DFT results

Q: What does r²SCAN give for Nb in the Σ5 (001) twist grain boundary of BCC Mo (one solute atom per 0.99 nm²) (remark: not checked against measurements)?
A: The E_seg^FS (substitutional site in bulk Mo → most stable site on either fracture surface, negative = bound) is -0.16 eV.

Task: estimate the r²SCAN result for chlorine at the coincidence-lattice interface between Mo(110) and bcc Ta(110) (one solute atom per 0.63 nm², matched at 9:8 surface cells, rotated by 19.5°, Ta strained by 1.1% and 1.1%) (remark: not checked against measurements; an idealized interface, with no sites tried inside the Ta; an atom of the conductor has entered the other material).
Answer: impurity segregation energy at the cleaved Ta surface with respect to a substitutional site in the Mo bulk (negative values favour segregation) -7.91 eV